First-principles data

Formula  Method  Remark  Mass density ρm [g/cc]  Modulus of elasticity in tension [GPa]  Mean coordination number (MCN)  Average bond length [Å]  Formation energy E_f [eV atom⁻¹]
amorphous Ge22Se63S15  r2SCAN+rVV10  a learned potential made the glass  3.837  11.901  2.440  2.339  -0.131